rVV10 gives a free-standing 2D crystal of ZrBrCl [R3m, rhombohedral] (layer number N = 1) a harmonic mean of the directional hole effective masses of 0.465 m_0. PBEsol predicts that Al5PAsSb3 [Imm2, orthorhombic] has a mean atomic volume of 25.9 A^3/atom. PBEsol gives Ni2PdCo [I-4m2, tetragonal] a C12 of 189.0 GPa, a C13 of 174.8 GPa, a C33 of 310.4 GPa, a C44 of 132.0 GPa, a maximum site-projected spin moment of 1.844 μ_B and a Poisson's ratio (Voigt–Reuss–Hill average) of 0.304. HSE06 gives the (101) face of W4Ti [I4/m, tetragonal] (8.6 Å thick) a computed energy gap of 0.00 eV. PBEsol gives Sn3Ni2RhSc3 [P-62m, hexagonal] a DOS near E_F (about ±0.2 eV) of 0.399 states/eV per atom, a modulus of rigidity (Hill average) of 50.65 GPa, a Young's modulus E in the Hill approximation of 133.2 GPa, a C11 of 203.4 GPa, a C12 of 87.64 GPa and a C13 of 104.7 GPa. PBEsol gives the neutral point defect Ir_Mg in CuAgIrY3Mg3 [P3, trigonal] (pure-element reservoirs, 27-atom supercell) a ΔE_f of -0.19 eV. PBEsol gives TlRuSr2O6 [C2/m, monoclinic] (remark: not the ground state; doubtful: the moment doesn't fit the electron count, so bands are partly filled on this k-mesh) a DOS near E_F (about ±0.4 eV) of 0.221 states/eV per atom, a near-E_F spin polarization of 62.54 % and a maximum site-projected spin moment of 1.595 μ_B. GAM predicts that Ti2VO5 [C2/c] has a computed E_LUMO − E_HOMO of 0.000 eV. HISS predicts that the neutral point defect Cu_i in In2CuAu7Sb2 [C2/m, monoclinic] (24 atoms per supercell) (remark: doubtful: the cells may differ in a second way, such as a distortion that only some of them made, so their differences needn't come from the stated change) has a DOS near E_F (about ±0.4 eV) of 0.298 states/eV per atom. AM05 predicts that wurtzite GaAs has a computed largest eigenvalue gap in the neighborhood of the Fermi level of 0.409 eV and a computed E_LUMO − E_HOMO of 0.409 eV. When GaAs (phase not stated) is measured, the band gap is 1.42 eV (approximate, undoped). HSE06 gives the point defect Zr_V (site 1 of 2) in monoclinic VInO4 [C2/m, monoclinic] (1 out of 4) an energy of substitution of 0.47 eV. optB88-vdW predicts that ZnSr4 [Pm-3m, cubic] has a DOS near E_F (about ±0.4 eV) of 1.256 states/eV per atom.